PET-OMat-S (machine-learned potential) predicts that the Mo-Sn compound MoSn4 (No. 121) has a B0 of 77 GPa.